Calculated properties

With LAK + Boltzmann transport with a constant relaxation time, we obtain for Ta2Se3 (space group P21/m) (r2SCAN structure, axes b < a < c) (remark: the same calculation in r2SCAN missed its lab check on Hall coefficients for a constant mean free path; a component's sign depends on the scattering that is assumed; so anisotropic that a polycrystal's value can lie far from the mean) a low-field ordinary Hall constant at 295 K, averaged over field directions (positive if hole-like) of 3.42 ×10⁻¹⁰ m³/C.
Calculations on tetragonal YPd2Si2 (space group No. 139) (r2SCAN structure) with HSE06 + Boltzmann transport with a constant mean free path (remark: the same calculation in r2SCAN missed its lab check) yield an ordinary RH (B ∥ a, B → 0, 295 K) of 1.29 ×10⁻¹⁰ m³/C, a low-field ordinary Hall coefficient RH at 295 K for B ∥ c of -0.946 ×10⁻¹⁰ m³/C and a low-field ordinary Hall constant at 295 K, averaged over field directions (positive if hole-like) of 0.545 ×10⁻¹⁰ m³/C.
With r2SCAN + Boltzmann transport with a constant relaxation time, we obtain for Ti3AlC2 MAX phase (r2SCAN structure) (remark: this method missed its lab check on Hall coefficients for a constant mean free path; so anisotropic that a polycrystal's value can lie far from the mean) an ordinary RH (B ∥ a, B → 0, 295 K) of 4.09 ×10⁻¹⁰ m³/C, a low-field ordinary Hall coefficient RH at 295 K for B ∥ c of 1.15 ×10⁻¹⁰ m³/C and a low-field ordinary Hall constant at 295 K, averaged over field directions (positive if hole-like) of 3.11 ×10⁻¹⁰ m³/C.
With LAK + Boltzmann transport with a constant relaxation time, we obtain for rhombohedral Pd3Tl2Se2 (space group No. 166) (r2SCAN structure) (remark: the same calculation in r2SCAN missed its lab check on Hall coefficients for a constant mean free path) an ordinary RH (B ∥ a, B → 0, 295 K) of -5.84 ×10⁻¹⁰ m³/C, a low-field ordinary Hall coefficient RH at 295 K for B ∥ c of -1.65 ×10⁻¹⁰ m³/C and a low-field ordinary Hall constant at 295 K, averaged over field directions (positive if hole-like) of -4.44 ×10⁻¹⁰ m³/C.
With PBEsol + Boltzmann transport with a constant relaxation time, we obtain for Nb2GaC MAX phase (space group No. 194) (r2SCAN structure) (remark: the same calculation in r2SCAN missed its lab check on Hall coefficients for a constant mean free path; a component's sign depends on the scattering that is assumed; so anisotropic that a polycrystal's value can lie far from the mean) an ordinary RH (B ∥ a, B → 0, 295 K) of -3.89 ×10⁻¹⁰ m³/C, a low-field ordinary Hall coefficient RH at 295 K for B ∥ c of -0.055 ×10⁻¹⁰ m³/C and a low-field ordinary Hall constant at 295 K, averaged over field directions (positive if hole-like) of -2.61 ×10⁻¹⁰ m³/C.
With PBEsol + Boltzmann transport with a constant mean free path, we obtain for sudburyite (PdSb) (r2SCAN structure) (remark: the same calculation in r2SCAN missed its lab check) an ordinary RH (B ∥ a, B → 0, 295 K) of -0.607 ×10⁻¹⁰ m³/C, a low-field ordinary Hall coefficient RH at 295 K for B ∥ c of -1.87 ×10⁻¹⁰ m³/C and a low-field ordinary Hall constant at 295 K, averaged over field directions (positive if hole-like) of -1.03 ×10⁻¹⁰ m³/C.
Calculations on rhombohedral Pd7P3 (space group No. 148) (r2SCAN structure) with r2SCAN + SOC + Boltzmann transport with a constant mean free path (remark: the same calculation in r2SCAN missed its lab check; the mean Hall coefficient's sign depends on the scattering that is assumed) yield an ordinary RH (B ∥ a, B → 0, 295 K) of 0.032 ×10⁻¹⁰ m³/C, a low-field ordinary Hall coefficient RH at 295 K for B ∥ c of 2.59 ×10⁻¹⁰ m³/C and a low-field ordinary Hall constant at 295 K, averaged over field directions (positive if hole-like) of 0.885 ×10⁻¹⁰ m³/C.
Calculations on eta-phase (Nb3Ni2Si) (r2SCAN structure) with PBEsol + Boltzmann transport with a constant mean free path (remark: the same calculation in r2SCAN missed its lab check; may not be converged) yield an ordinary Hall coefficient R0 in the weak-field limit at 295 K (negative for electron-like carriers) of -6.17 ×10⁻¹⁰ m³/C.
With LAK + Boltzmann transport with a constant relaxation time, we obtain for alpha-Zr (space group No. 194) (r2SCAN structure) (remark: the same calculation in r2SCAN missed its lab check on Hall coefficients for a constant mean free path) an ordinary RH (B ∥ a, B → 0, 295 K) of -1.82 ×10⁻¹⁰ m³/C, a low-field ordinary Hall coefficient RH at 295 K for B ∥ c of 2.11 ×10⁻¹⁰ m³/C and a low-field ordinary Hall constant at 295 K, averaged over field directions (positive if hole-like) of -0.511 ×10⁻¹⁰ m³/C.
With LAK + Boltzmann transport with a constant mean free path, we obtain for orthorhombic TaCoSi (space group No. 62) (r2SCAN structure, axes b < a < c) (remark: the same calculation in r2SCAN missed its lab check; the mean Hall coefficient's sign depends on the scattering that is assumed) an ordinary RH (B ∥ a, B → 0, 295 K) of -14.6 ×10⁻¹⁰ m³/C, an ordinary Hall coefficient R0 at 295 K in a weak field parallel to b (negative for electron-like carriers) of 11.7 ×10⁻¹⁰ m³/C, a low-field ordinary Hall coefficient RH at 295 K for B ∥ c of 8.86 ×10⁻¹⁰ m³/C and a low-field ordinary Hall constant at 295 K, averaged over field directions (positive if hole-like) of 1.99 ×10⁻¹⁰ m³/C.
With HSE06 + Boltzmann transport with a constant mean free path, we obtain for hexagonal SrCu (space group No. 194) (r2SCAN structure) (remark: the same calculation in r2SCAN missed its lab check; without dispersion, so weakly bound layers or chains may lie too far apart) an ordinary RH (B ∥ a, B → 0, 295 K) of -3.80 ×10⁻¹⁰ m³/C, a low-field ordinary Hall coefficient RH at 295 K for B ∥ c of 2.20 ×10⁻¹⁰ m³/C and a low-field ordinary Hall constant at 295 K, averaged over field directions (positive if hole-like) of -1.80 ×10⁻¹⁰ m³/C.
With LAK + Boltzmann transport with a constant relaxation time, we obtain for orthorhombic BaCu2P4 (space group No. 70) (r2SCAN structure, axes a < b < c) (remark: the same calculation in r2SCAN missed its lab check on Hall coefficients for a constant mean free path) an ordinary RH (B ∥ a, B → 0, 295 K) of -19.8 ×10⁻¹⁰ m³/C, an ordinary Hall coefficient R0 at 295 K in a weak field parallel to b (negative for electron-like carriers) of 38.5 ×10⁻¹⁰ m³/C, a low-field ordinary Hall coefficient RH at 295 K for B ∥ c of 10.9 ×10⁻¹⁰ m³/C and a low-field ordinary Hall constant at 295 K, averaged over field directions (positive if hole-like) of 9.88 ×10⁻¹⁰ m³/C.